Simulation summary

With r2SCAN meta-GGA, we obtain for GaN (P6₃mc) (wurtzite-type, uniaxial tension along [21̄1̄0] superimposed on a constant 8 GPa hydrostatic pressure, other stresses relaxed, stress and strain excluding the hydrostatic preload) a transverse strain ε⊥ orthogonal to [0001] and the load under an applied tensile strain of 15% of -6.2 %, a transverse strain ε⊥ orthogonal to [0001] and the load under an applied tensile strain of 17.5% of -7.4 %, a transverse strain ε⊥ orthogonal to [0001] and the load under an applied tensile strain of 20% of -8.8 %, a transverse strain ε⊥ orthogonal to [0001] and the load under an applied tensile strain of 22.5% of -10.7 % and a transverse strain ε⊥ orthogonal to [0001] and the load under an applied tensile strain of 23.8% of -12.2 %.

Calculations on GaAs (F-43m) (in tension along [221], other stresses relaxed) with r2SCAN meta-GGA yield a transverse strain ε⊥ orthogonal to [11̄0] and the load under an applied tensile strain of 1% of -0.3 %, a transverse strain ε⊥ orthogonal to [11̄0] and the load under an applied tensile strain of 2.5% of -0.8 %, a transverse strain ε⊥ orthogonal to [11̄0] and the load under an applied tensile strain of 5% of -1.6 %, a transverse strain ε⊥ orthogonal to [11̄0] and the load under an applied tensile strain of 7.5% of -2.3 %, a transverse strain ε⊥ orthogonal to [11̄0] and the load under an applied tensile strain of 10% of -3.1 % and a transverse strain ε⊥ orthogonal to [11̄0] and the load under an applied tensile strain of 12.5% of -3.9 %.

Calculations on InP (F-43m) (in compression along [110], other stresses relaxed) with r2SCAN meta-GGA (remark: past the first instability in r2SCAN) yield a transverse strain ε_[001] under an applied compressive strain of 21% of 6.7 % and a transverse strain ε_[001] under an applied compressive strain of 22% of 5.1 %.

Calculations on TiSi2 (Fddd) (C54 structure, axes b < a < c, in tension along [101], other stresses relaxed) with r2SCAN meta-GGA yield a transverse strain ε⊥ orthogonal to [010] and the load under an applied tensile strain of 1% of -0.4 %, a transverse strain ε⊥ orthogonal to [010] and the load under an applied tensile strain of 2.5% of -1.0 %, a transverse strain ε⊥ orthogonal to [010] and the load under an applied tensile strain of 5% of -1.8 %, a transverse strain ε⊥ orthogonal to [010] and the load under an applied tensile strain of 7.5% of -2.5 %, a transverse strain ε⊥ orthogonal to [010] and the load under an applied tensile strain of 10% of -3.2 % and a transverse strain ε⊥ orthogonal to [010] and the load under an applied tensile strain of 12.5% of -3.9 %.

With r2SCAN meta-GGA, we obtain for an ordered alloy with Ga on 1 of 8 Al sites in AlN (P63mc) (wurtzite structure, neutral Al7GaN8 cell of symmetry P3m1, in tension along [0001], other stresses relaxed) a transverse strain ε⊥ orthogonal to [21̄1̄0] and the load under an applied tensile strain of 1% of -0.2 %, a transverse strain ε⊥ orthogonal to [21̄1̄0] and the load under an applied tensile strain of 2.5% of -0.4 %, a transverse strain ε⊥ orthogonal to [21̄1̄0] and the load under an applied tensile strain of 5% of -0.8 %, a transverse strain ε⊥ orthogonal to [21̄1̄0] and the load under an applied tensile strain of 7.5% of -1.0 %, a transverse strain ε⊥ orthogonal to [21̄1̄0] and the load under an applied tensile strain of 10% of -1.2 % and a transverse strain ε⊥ orthogonal to [21̄1̄0] and the load under an applied tensile strain of 12.5% of -1.3 %.

With r2SCAN meta-GGA, we obtain for an ordered substitutional alloy with C occupying 1/16 of the Si sites in Si (Fd3̄m) (neutral Si₁₅C supercell, space group F4̄3m, uniaxial tension along [111], all other stress components relaxed) (remark: the structure may change to another form before the highest stress) a lateral strain in the [11̄0] direction at 20% elongation of -1.8 %, a lateral strain in the [11̄0] direction at 22.5% elongation of -1.9 % and a lateral strain in the [11̄0] direction at 25% elongation of -2.0 %.

Calculations on Cu (Fm3̄m) ([100] tensile test under a steady hydrostatic tensile preload of 2 GPa, otherwise free to deform, stress and strain zeroed after preloading) with r2SCAN meta-GGA yield a transverse strain ε⊥ orthogonal to [010] and the load under an applied tensile strain of 1% of -0.4 %, a transverse strain ε⊥ orthogonal to [010] and the load under an applied tensile strain of 2.5% of -1.0 %, a transverse strain ε⊥ orthogonal to [010] and the load under an applied tensile strain of 5% of -1.8 %, a transverse strain ε⊥ orthogonal to [010] and the load under an applied tensile strain of 7.5% of -2.6 % and a transverse strain ε⊥ orthogonal to [010] and the load under an applied tensile strain of 10% of -3.2 %.

Calculations on TiN (Fm3̄m) ([100] compression with full transverse and shear relaxation) with r2SCAN meta-GGA (remark: past the first instability in r2SCAN) yield a strain perpendicular to both the compression axis and [010] at 14% axial shortening of 3.3 %, a strain perpendicular to both the compression axis and [010] at 16% axial shortening of 3.9 %, a strain perpendicular to both the compression axis and [010] at 18% axial shortening of 4.9 %, a strain perpendicular to both the compression axis and [010] at 20% axial shortening of 5.7 %, a strain perpendicular to both the compression axis and [010] at 22% axial shortening of 6.5 % and a strain perpendicular to both the compression axis and [010] at 24% axial shortening of 7.7 %.

Calculations on MoSi₂ (I4/mmm) (C11b structure, [100] tension at a constant hydrostatic pressure of 4 GPa, other stress components relaxed, stress and strain relative to the hydrostatic state) with r2SCAN meta-GGA yield a lateral strain in the [010] direction at 1% elongation of -0.2 %, a lateral strain in the [010] direction at 2.5% elongation of -0.6 %, a lateral strain in the [010] direction at 5% elongation of -1.2 %, a lateral strain in the [010] direction at 7.5% elongation of -1.7 %, a lateral strain in the [010] direction at 10% elongation of -2.3 % and a lateral strain in the [010] direction at 12.5% elongation of -2.8 %.

With r2SCAN meta-GGA, we obtain for TaN (Fm3̄m) (tensile axis ∥ [110], all other σij = 0) (remark: in r2SCAN the structure is unstable, or nearly so, even before it's strained) a transverse strain ε⊥ orthogonal to [001] and the load under an applied tensile strain of 1% of -0.8 %, a transverse strain ε⊥ orthogonal to [001] and the load under an applied tensile strain of 2.5% of -1.9 %, a transverse strain ε⊥ orthogonal to [001] and the load under an applied tensile strain of 5% of -3.5 %, a transverse strain ε⊥ orthogonal to [001] and the load under an applied tensile strain of 6.2% of -4.2 %, a transverse strain ε⊥ orthogonal to [001] and the load under an applied tensile strain of 6.9% of -4.7 % and a transverse strain ε⊥ orthogonal to [001] and the load under an applied tensile strain of 7.2% of -4.9 %.

With r2SCAN meta-GGA, we obtain for Mo (Im3̄m) (tensile axis ∥ [110], all other σij = 0) a lateral strain in the [001] direction at 15% elongation of -2.1 %, a lateral strain in the [001] direction at 17.5% elongation of -2.5 % and a lateral strain in the [001] direction at 20% elongation of -2.7 %.

Calculations on Al (Fm-3m) (in compression along [110], other stresses relaxed) with r2SCAN meta-GGA (remark: past the peak, where the crystal may have given way; past the first instability in r2SCAN) yield a strain perpendicular to both the compression axis and [001] at 25.5% axial shortening of 36.5 %.